First-principles data

Within DFT-r2SCAN, titanium copper carbide (Ti4CuC2) [Cmcm, #63] (remark: metallic, and in good metals electrons carry most of the heat) is found to have a Pugh ratio (K/G) of 1.71, a compressional wave velocity of 7.90 km/s, a shear-wave speed cs of 4.52 km/s, an average sound velocity of 5.03 km/s, a θD of 643 K and a minimal lattice thermal conductivity (k_min) of 1.7 W/m-K.
potassium barium uranium oxide (K4BaU3O12) [Im-3m, #229] was studied in DFT-r2SCAN, where its uranium electric field gradient (EFG) asymmetry parameter equals 0.00.
Within r2SCAN+rVV10, barium zinc hafnium selenide (Ba2ZnHfSe5) [Cmc21, #36] is found to have an elastic constant C11 of 101 GPa, an elastic constant C12 of 26.5 GPa, an elastic constant C13 of 33.1 GPa, an elastic constant C22 of 57.5 GPa, an elastic constant C23 of 33.5 GPa and an elastic constant C33 of 66.4 GPa.
Within DFT-r2SCAN, V6AuGa [Pm-3] is found to have a DOS at EF with SOC of 1.13 per eV per atom.
intermetallic YPtCuAl2 [I4mm, #107] was studied in DFT-r2SCAN, where its DOS at EF with SOC equals 0.51 per eV per atom and its E_coh (SOC) equals 4.88 eV/atom.
Within DFT-r2SCAN, terbium cobalt silicide (TbCo2Si2) [I4/mmm, #139] is found to have a principal component of the electric field gradient at the cobalt site of -3.90 ×10²¹ V/m², a cobalt electric field gradient (EFG) asymmetry parameter of 0.00, an absolute value of eQV_zz/h at the cobalt nucleus of 39.6 MHz, a max. NQR freq. (Co) of 8.50 MHz, a principal component of the electric field gradient at the silicon site of 2.20 ×10²¹ V/m² and a silicon electric field gradient (EFG) asymmetry parameter of 0.00.
rubidium dysprosium bismuth sulfide (Rb3DyBi2S6) [C2/m, #12] was studied in r2SCAN+rVV10, where its shortest Dy–S distance equals 2.77 Å, its shortest Bi–S distance equals 2.84 Å and its shortest Rb–S distance equals 3.28 Å.
Within r2SCAN+rVV10, intermetallic La2AgBi [P4/mmm, #123] is found to have a site-resolved magnetic moment (La) of 0.25 μ_B.